Within rev-vdW-DF2, the N penetration TS at RuAl(100) (Al-terminated) (5.6 atoms of N per nm² adsorbed (4 per cell), weakest-bound atom between its most favourable site at most 2.15 Å below the surface and its most favourable site 2.15–4.3 Å below, the others remaining on the surface) is found to have a largest displacement of a host atom (in the cell, from all its N atoms together) of 0.56 Å and a strain energy of the host lattice (in the cell, from all its N atoms together) of 3.46 eV.
subsurface interstitial C under the Si/Ti-terminated Ti5Si3(0001) surface (2.1 C atoms/nm², most stable site up to 2.15 Å deep) was studied in rev-vdW-DF2, where its largest displacement of a host atom equals 0.12 Å and its strain energy of the host lattice equals 0.15 eV.
the P/Ru(101̄1) penetration TS (areal density 1.5 P nm⁻², hop between the lowest-energy on-surface site and the lowest-energy site 2.15–4.3 Å beneath the surface) was studied in rev-vdW-DF2 (remark: the saddle leads to a state with a displaced host atom), where its largest displacement of a host atom equals 0.72 Å and its strain energy of the host lattice equals 3.58 eV.
Within rev-vdW-DF2, an interstitial F atom in the subsurface layers of the Co/Si-terminated CoSi₂(110) slab (weakest-bound F at 4.9 atoms/nm² (4/cell), most stable subsurface site at depth ≤ 2.15 Å, others still adsorbed) (remark: metastable, as a structure with a displaced host atom lies over 1 eV lower) is found to have a largest displacement of a host atom (in the cell, from all its F atoms together) of 0.81 Å and a strain energy of the host lattice (in the cell, from all its F atoms together) of 3.73 eV.
Within rev-vdW-DF2, the transition state for diffusion of F into the stepped Mo(321) surface (the most weakly bound atom of an adsorbed layer of 10.8 F atoms/nm² (6 per cell), with the others left on the surface, between its most stable site up to 2.15 Å deep and that 2.15 to 4.3 Å deep) is found to have a largest displacement of a host atom (in the cell, from all its F atoms together) of 0.50 Å and a strain energy of the host lattice (in the cell, from all its F atoms together) of 3.10 eV.
interstitial O beneath the Si-terminated (101̄1) surface of hexagonal MoSi₂ (1.4 O atoms/nm², lowest-energy site within 2.15 Å below the surface) was studied in rev-vdW-DF2 (remark: a host atom moved far off its site), where its largest displacement of a host atom equals 1.34 Å and its strain energy of the host lattice equals 1.83 eV.
Within rev-vdW-DF2, the transition state for diffusion of C into the Ni-terminated δ-Ni2Si(100) surface (lattice parameters b < a < c, 1.9 C atoms per nm², connecting the favoured on-surface site and the favoured site in the top 2.15 Å) (remark: the highest saddle may be that of a move along the surface) is found to have a largest displacement of a host atom of 0.79 Å and a strain energy of the host lattice of 0.89 eV.
Within rev-vdW-DF2, the transition state for diffusion of F into the Ru/Si-terminated CsCl-type RuSi(110) surface (the most weakly bound atom of an adsorbed layer of 5.5 F atoms/nm² (4 per cell), with the others left on the surface, between its most stable site on the surface and that 2.15 to 4.3 Å deep) (remark: the saddle leads to a state with a displaced host atom; the saddle leads to a state with another adatom moved) is found to have a largest displacement of a host atom (in the cell, from all its F atoms together) of 2.10 Å and a strain energy of the host lattice (in the cell, from all its F atoms together) of 4.92 eV.